Computed values

Formula & System & Method & Remark & Result \\
\hline
clean (100) facet of Cu & reaction HfCp(NMe2)3 → C11H22HfN3* + H* (by C-H scission; HfCp(NMe2)3 = (cyclopentadienyl)tris(dimethylamido)hafnium), supercell area of 1.01 nm² & r2SCAN+rVV10 & crowded by its periodic images & transition-state Bader charge of the reacting Cu atom 0.17 e; transition-state Bader charge of the reacting C atom 0.23 e; transition-state Bader charge of the reacting H atom -0.13 e \\
OH-covered Cu$_{2}$O(100) (5.6 bridging OH per nm²), a model for native Cu oxide & reaction Ru(cymene)(chd) → C16H21Ru* + H* (by C-H scission, and then H2O leaves to the gas, taking the surface's OH with it; Ru(cymene)(chd) = (1,3-cyclohexadiene)(p-cymene)ruthenium), supercell area of 1.43 nm² & r2SCAN+rVV10 & - & transition-state Bader charge of the reacting Cu atom 0.52 e; transition-state Bader charge of the reacting O atom -1.17 e; transition-state Bader charge of the reacting C atom -0.46 e; transition-state Bader charge of the reacting H atom 0.44 e \\